## ordered InP₀.₅As₀.₅ [P4̄m2, No. 115], +2% [001] uniaxial strain
DFT-PBEsol results
lowest optical phonon at the zone centre (negative if imaginary): 56.43 cm⁻¹

## cubic STO [Pm3̄m, No. 221]
PET-OMat-S (machine-learned potential) results
lowest optical phonon at the zone centre (negative if imaginary): -130.9 cm⁻¹

## plattnerite (lead dioxide), -3% strain along [001], no Poisson relaxation
SevenNet-l3i5 (machine-learned potential) results
lowest optical phonon at the zone centre (negative if imaginary): 17.89 cm⁻¹

## ordered Ge₀.₃₇₅Si₀.₆₂₅ [Pmm2, No. 25], ε_biax = +3% in the (001) plane
AM05 results
lowest optical phonon at the zone centre (negative if imaginary): 81.57 cm⁻¹

## NiAuSi4 [P4/mmm]
PET-OMat-S (machine-learned potential) results
lowest optical phonon at the zone centre (negative if imaginary): 56.96 cm⁻¹

## H₂FeO₂, 2D slab, -1% equibiaxial in-plane strain
DFT-PBEsol results
lowest optical phonon at the zone centre (negative if imaginary): 234.4 cm⁻¹

## α-zirconium monosilicide
DFT-PBE results
lowest optical phonon at the zone centre (negative if imaginary): 147.0 cm⁻¹

## Zn₂CuNi [Pmmm, No. 47], ε_biax = +1.2% in the (010) plane
DFT-PBE results
lowest optical phonon at the zone centre (negative if imaginary): 131.3 cm⁻¹

## InAuCs₂Br₆ [Fm3̄m, No. 225]
DFT-PBE results
remark: doubtful
lowest optical phonon at the zone centre (negative if imaginary): -36.09 cm⁻¹

## AlGa₂As₃ [P3m1, No. 156]
PET-OMAD-S (machine-learned potential) results
lowest optical phonon at the zone centre (negative if imaginary): 52.66 cm⁻¹

## AlYSi₂O₇ [C2/m, No. 12]
MACE-MPA-0 (machine-learned potential) results
lowest optical phonon at the zone centre (negative if imaginary): 53.31 cm⁻¹

## Cd3H4O5 [P-3m1]
MACE-MPA-0+D3(BJ) (machine-learned potential) results
lowest optical phonon at the zone centre (negative if imaginary): 15.13 cm⁻¹

## ThRh3 [Pm-3m]
SevenNet-0 (machine-learned potential) results
lowest optical phonon at the zone centre (negative if imaginary): 85.46 cm⁻¹

## Ta₂AuLiO₆ [R3, No. 146]
SevenNet-0+D3(BJ) (machine-learned potential) results
lowest optical phonon at the zone centre (negative if imaginary): 37.56 cm⁻¹

## Ca2PI [R-3m], +1.2% uniaxial strain along [11-20]
DFT-PBE results
lowest optical phonon at the zone centre (negative if imaginary): 59.26 cm⁻¹
mean electronic relative permittivity: 5.908
long-wavelength refractive index (mean over directions): 2.431

## PbMgSSe [P4/mmm]
DFT-PBEsol results
lowest optical phonon at the zone centre (negative if imaginary): -127.2 cm⁻¹

## GaZn₂Mg₆N [P4/mmm, No. 123]
DFT-r2SCAN results
lowest optical phonon at the zone centre (negative if imaginary): -134.7 cm⁻¹

## CoPdOS [R3m, No. 160]
SevenNet-l3i5 (machine-learned potential) results
lowest optical phonon at the zone centre (negative if imaginary): 69.76 cm⁻¹

## MoSTe [R3m], -0.8% biaxial strain in the (0001) plane
PET-MAD-S 1.6+D3(BJ) (machine-learned potential) results
lowest optical phonon at the zone centre (negative if imaginary): 159.3 cm⁻¹

## wurtzite AlN [P63mc], +1.6% uniaxial strain along [0001]
DFT (LDA) results
lowest optical phonon at the zone centre (negative if imaginary): 235.0 cm⁻¹

## wurtzite indium arsenide
PET-MAD-S 1.6 (machine-learned potential) results
lowest optical phonon at the zone centre (negative if imaginary): 49.10 cm⁻¹

## Ga₂Pb₂Te₅ [Cm, No. 8]
SevenNet-l3i5 (machine-learned potential) results
lowest optical phonon at the zone centre (negative if imaginary): -126.8 cm⁻¹

## Zn₂CdCaO₄ [Amm2, No. 38]
PET-OMat-S (machine-learned potential) results
lowest optical phonon at the zone centre (negative if imaginary): 50.44 cm⁻¹

## fluorite-type cobalt disilicide, ε_biax = +1% in the (001) plane
GFN1-xTB (tight binding) results
lowest optical phonon at the zone centre (negative if imaginary): 290.9 cm⁻¹

## Pb₅OS₄ [I4/mmm, No. 139]
MACE-MPA-0 (machine-learned potential) results
lowest optical phonon at the zone centre (negative if imaginary): -169.4 cm⁻¹

## ordered AlP₀.₅As₀.₅ [P4̄m2, No. 115]
DFT-r2SCAN results
lowest optical phonon at the zone centre (negative if imaginary): 134.0 cm⁻¹

## ordered Ta₀.₇₅Nb₀.₂₅Ru [I4/mmm, No. 139]
MACE-MPA-0 (machine-learned potential) results
lowest optical phonon at the zone centre (negative if imaginary): 67.60 cm⁻¹

## fluorite-type CuAl₂, biaxially strained by -3% in the (001) plane, cell otherwise fixed
PET-OMAD-S (machine-learned potential) results
lowest optical phonon at the zone centre (negative if imaginary): 287.9 cm⁻¹

## monoclinic strontium carbide
PET-OMAD-S+D3(BJ) (machine-learned potential) results
lowest optical phonon at the zone centre (negative if imaginary): 68.77 cm⁻¹

## ordered In₀.₅Ga₀.₅Se₀.₅Te₀.₅ [R3m, No. 160], ε_biax = -2.4% in the (0001) plane
PBE+D3(BJ) results
lowest optical phonon at the zone centre (negative if imaginary): 41.30 cm⁻¹

## PtCo₂Fe₃ [Cmmm, No. 65]
MACE-MPA-0 (machine-learned potential) results
remark: doubtful: it relaxed to a cell whose proportions differ from the given one's by over 8%
lowest optical phonon at the zone centre (negative if imaginary): 85.69 cm⁻¹

## Sn₄CuAgNi₂ [P2/m, No. 10]
SevenNet-l3i5 (machine-learned potential) results
lowest optical phonon at the zone centre (negative if imaginary): 37.21 cm⁻¹